Calculated properties

According to PBEsol, a neutral missing Pd atom in Pd6Ba2SiAs (R-3m, #166) (30-atom cell) has a density of states within about 0.4 eV of the Fermi level of 0.367 states/eV per atom.
According to r²SCAN, Bi3Au8In4Sb (Fmm2, #42) has a density of states within about 0.4 eV of the Fermi level of 0.379 states/eV per atom and an energy of mixing from InAu2Bi and InAu2Sb in the Pmma structure of -1.546 meV/atom.
At the LDA (VWN) level, a Cl-on-C substitution (site 2 of 3) in Ti8C5 (R-3m, #166) (20% Cl) shows a density of states within about 0.4 eV of the Fermi level of 0.544 states/eV per atom.
According to OFR2, a Ca-on-Mg substitution in Pt2TiMgSr (I-4m2, #119) (1 in 5) has a density of states within about 0.4 eV of the Fermi level of 0.861 states/eV per atom.
According to PBEsol, a neutral H interstitial defect in V2Hf2C3N (Pmmm, #47) (32-atom cell) has a density of states within about 0.4 eV of the Fermi level of 0.473 states/eV per atom.
At the PBEsol level, a vanadium-on-Mo substitution in AlMoNbC (P63mc, #186) (1 in 8) shows a density of states within about 0.4 eV of the Fermi level of 0.447 states/eV per atom.
According to vdW-DF3-opt2, a neutral He interstitial defect in Bi6TaO12 (R-3, #148) (38-atom cell) (remark: doubtful: the cells may differ in a second way, such as a distortion that only some of them made, so their differences needn't come from the stated change) has a density of states within about 0.4 eV of the Fermi level of 0.062 states/eV per atom.
At the r²SCAN level, CrTi3HfN4 (Cm, #8) shows a density of states within about 0.4 eV of the Fermi level of 0.412 states/eV per atom, a spin polarisation near the Fermi level of -10.00 %, a largest spin moment on one atom of 2.056 μB and an energy of mixing from Ti4CrN4 and Hf4CrN4 in the I4/m structure of 16.33 meV/atom.